Calculated properties

HSE03 run on Sc2O3 [R-3c] finished: calculated electronic band gap = 5.76 eV [experiment: Sc2O3 (Ia-3): band gap 5.7 eV]
r2SCAN run on Cu2ZrPd [P4/mmm] finished: calculated electronic band gap = 0.00 eV